Computed values

According to r²SCAN+rVV10, C4H2KN3O [P21/c] has an absolute value of eQV_zz/h at the oxygen nucleus of 7.93 MHz and a highest nuclear quadrupole resonance frequency of oxygen of 2.16 MHz.
At the DFT (r2SCAN) level, Cr2CoC [Pnma] shows an absolute value of eQV_zz/h at the cobalt nucleus of 38.5 MHz, a highest nuclear quadrupole resonance frequency of cobalt of 7.65 MHz, an electric field gradient (EFG) V_zz at carbon nuclei of -0.86 ×10²¹ V/m² and a C-site field-gradient asymmetry parameter of 0.95.
At the r²SCAN+rVV10 level, SnAuBaNaS4 [I-4] shows an absolute value of eQV_zz/h at the sulfur nucleus of 20.1 MHz and a highest nuclear quadrupole resonance frequency of sulfur of 10.5 MHz.
At the DFT (r2SCAN) level, Mg3PtIn3 [P63/mmc] shows an absolute value of eQV_zz/h at the indium nucleus of 61.9 MHz and a highest nuclear quadrupole resonance frequency of indium of 10.3 MHz.